* huntite (CaMg$_3$C$_4$O$_{12}$): r2SCAN meta-GGA m*$_{pol}$ (electron) 7.6 mₑ